Computed values

## OH-terminated amorphous Al2O3 (7.2 OH nm⁻²), reaction O-H* + MoCl5 → O-MoCl4* + HCl at a full inhibitor layer of butylsilane (bound by SiH3(nBu) + H* → SiC4H11* + H2; 2.7 per nm²), less one molecule per cell,, 1.11 nm² surface unit cell
optB88-vdW//r²SCAN+rVV10 results
remark: not checked against measurements; one patch of a glass that a learned potential made; the slab has a lower form
transition-state energy (relative to the separated reactants): -0.31 eV
activation barrier (from the adsorbed state): 1.03 eV
shift of the transition-state energy by the inhibitor (inhibited less uninhibited surface, each at its best site): 0.92 eV
reaction energy (from the separated reactants to the adsorbed products): -0.77 eV
reaction energy (from the separated reactants to the separated products): -0.61 eV

## OH-terminated amorphous TiO2 (4.1 OH nm⁻²), reaction O-H* + MoO2Cl2 → O-MoO2Cl* + HCl at a full inhibitor layer of bis(dimethylamino)dimethylsilane (bound by SiMe2(NMe2)2 + H* → SiC4H12N* + C2H7N; 2.0 per nm²), less one molecule per cell,, 1.46 nm² surface unit cell
rev-vdW-DF2//r²SCAN+rVV10 results
remark: not checked against measurements; one patch of a glass that a learned potential made
transition-state energy (relative to the separated reactants): -0.06 eV
activation barrier (from the adsorbed state): 0.77 eV
shift of the transition-state energy by the inhibitor (inhibited less uninhibited surface, each at its best site): 0.56 eV
reaction energy (from the separated reactants to the adsorbed products): -0.62 eV
reaction energy (from the separated reactants to the separated products): -0.26 eV

## OH-terminated amorphous HfO2 (6.7 OH nm⁻²), reaction O-H* + HfCp(NMe2)3 → O-Hf(C5H5)(NMe2)2* + HNMe2 (HfCp(NMe2)3 = (cyclopentadienyl)tris(dimethylamido)hafnium) at a full inhibitor layer of iodoethane (bound by EtI → C2H5* + I*; 1.7 per nm²), 1.19 nm² surface unit cell
ωB97M-V//r²SCAN+rVV10 results
remark: not checked against measurements; from a constrained structure, not a true saddle; one patch of a glass that a learned potential made
transition-state energy (relative to the separated reactants): -0.37 eV
activation barrier (from the adsorbed state): 0.75 eV
shift of the transition-state energy by the inhibitor (inhibited less uninhibited surface, each at its best site): 1.43 eV

## amorphous SiO2 with 4.1 OH per nm², reaction [C5H13O2Si]* + Ru(dmbd)(CO)3 → [C5H13O2Si]Ru(dmbd)(CO)2* + CO (Ru(dmbd)(CO)3 = tricarbonyl(2,3-dimethylbutadiene)ruthenium) at a full inhibitor layer of trimethoxy(propyl)silane (bound by Si(nPr)(OMe)3 + H* → SiC5H13O2* + CH4O; 2.8 per nm²), 1.45 nm² cell
HSE06-D3(BJ)//r²SCAN+rVV10 results
remark: not checked against measurements; one patch of a glass that a learned potential made; the slab has a lower form
transition-state energy (relative to the separated reactants): 1.46 eV
activation barrier (from the adsorbed state): 2.07 eV
reaction energy (from the separated reactants to the adsorbed products): 1.36 eV
reaction energy (from the separated reactants to the separated products): 1.47 eV

## non-crystalline Si3N4 with 4.3 surface NH2 and 4.3 surface NH per square nanometer, reaction N-H* + Ru(EtCp)2 → N-Ru(EtCp)* + EtCpH (Ru(EtCp)2 = bis(ethylcyclopentadienyl)ruthenium) at a full inhibitor layer of dichlorodimethylsilane (bound by SiMe2Cl2 + H* → SiC2H6Cl* + HCl; 2.6 per nm²), less one molecule per cell,, 1.16 nm² surface unit cell
rev-vdW-DF2//r²SCAN+rVV10 results
remark: not checked against measurements; its edge-sharing tetrahedra may be unusually reactive; one patch of a glass that a learned potential made; the slab has a lower form
transition-state energy (relative to the separated reactants): 1.90 eV
activation barrier (from the adsorbed state): 2.72 eV
shift of the transition-state energy by the inhibitor (inhibited less uninhibited surface, each at its best site): 0.27 eV
reaction energy (from the separated reactants to the adsorbed products): 0.90 eV
reaction energy (from the separated reactants to the separated products): 1.95 eV

## bare Cu(111), reaction Hf(NEtMe)4 → Hf(NEtMe)3* + NEtMe* (Hf(NEtMe)4 = tetrakis(ethylmethylamido)hafnium) at a full inhibitor layer of butylphosphonic acid (bound by BuPO3H2 → PC4H10O3* + ½ H2; 5.4 per nm²), 1.48 nm² cell
r²SCAN+rVV10 results
remark: not checked against measurements; a surface atom is drawn up, over an unknown barrier; from a constrained structure, not a true saddle; its electronic state is in doubt
transition-state energy (relative to the separated reactants): 3.41 eV
activation barrier (from the adsorbed state): 4.00 eV
shift of the transition-state energy by the inhibitor (inhibited less uninhibited surface, each at its best site): 4.93 eV

## clean Ru(0001) surface, reaction [C4H9S]* + AlMe2(OiPr) → Me* + [C4H9S]AlMe(OiPr)* (AlMe2(OiPr) = isopropoxodimethylaluminium) at a full inhibitor layer of butanethiol (bound by BuSH → C4H9S* + ½ H2; 5.7 per nm²), less one molecule per cell,, 1.57 nm² surface unit cell
optB88-vdW//r²SCAN+rVV10 results
remark: not checked against measurements; the top may be a constrained point on the way into the layer
transition-state energy (relative to the separated reactants): -0.44 eV

## clean W(110) surface, reaction Hf(NEtMe)4 → C12H31HfN4* + H* (by C-H scission; Hf(NEtMe)4 = tetrakis(ethylmethylamido)hafnium) at a full inhibitor layer of ethanol (bound by EtOH → C2H5O* + ½ H2; 6.7 per nm²), less one molecule per cell,, 1.48 nm² surface unit cell
r²SCAN+rVV10 results
remark: not checked against measurements; the reference layer relaxed to a lower form
transition-state energy (relative to the separated reactants): 0.96 eV
activation barrier (from the adsorbed state): 1.80 eV
shift of the transition-state energy by the inhibitor (inhibited less uninhibited surface, each at its best site): 4.37 eV
reaction energy (from the separated reactants to the adsorbed products): -0.03 eV

## clean TiN(100), reaction RuO4 → RuO3* + O* at a full inhibitor layer of CF3COOH (bound by CF3COOH → C2O2F3* + ½ H2; 5.6 per nm²), 1.78 nm² surface unit cell
r²SCAN+rVV10 results
remark: not checked against measurements; other bonds change too; the inhibitors move aside, over an unknown barrier; the top may be a constrained point on the way into the layer
transition-state energy (relative to the separated reactants): 1.11 eV
shift of the transition-state energy by the inhibitor (inhibited less uninhibited surface, each at its best site): 8.09 eV

## bare Mo(110), reaction Hf(NMe2)4 → C8H23HfN4* + H* (by C-H scission; Hf(NMe2)4 = tetrakis(dimethylamido)hafnium) at a full inhibitor layer of bis(dimethylamino)dimethylsilane (bound by SiMe2(NMe2)2 → SiC6H17N2* + ½ H2; 2.0 per nm²), less one molecule per cell,, 1.54 nm² cell
optB88-vdW//r²SCAN+rVV10 results
remark: not checked against measurements; an unconfirmed saddle; the inhibitors move aside, over an unknown barrier
transition-state energy (relative to the separated reactants): -0.57 eV
activation barrier (from the adsorbed state): 0.72 eV
shift of the transition-state energy by the inhibitor (inhibited less uninhibited surface, each at its best site): 2.20 eV

## PSG with a cation fraction P/(P + Si) of 1/9 (model Si32P4O74), reaction Si-O + H2 → Si-H + H-O of one molecule with one Si-O bond, one bond chosen as representative, 1.62 Å long, coordination 4 O at the attacked Si and 2 Si at the leaving O, angle at that O 148°
rev-vdW-DF2 on r²SCAN+rVV10 geometries results
remark: barely checked against measurements; the glass is a bond-switching model; probably about 0.2 eV too low, to judge by coupled cluster on molecules
transition-state energy (relative to the free gas and the empty glass): 2.62 eV
activation barrier (from the molecule's lowest state beside the bond): 2.50 eV

## carbon-bridged OSG (SiCOH) with bridging CH2:O = 1:3 (model Si32C16O48H32), reaction Si-C + HCl → Si-Cl + H-C of one molecule with one Si-C bond, representative scissile bond of 1.85 Å, attacked Si center bearing 2 O and 2 C, departing C bearing 2 H and 2 Si, angled 110°, 110° and 111° from that bond
r²SCAN on r²SCAN+rVV10 geometries results
remark: barely checked against measurements; the glass is a bond-switching model; probably about 0.2 eV too low, to judge by coupled cluster on molecules
transition-state energy (relative to the free gas and the empty glass): 1.78 eV
activation barrier (from the molecule's lowest state beside the bond): 2.05 eV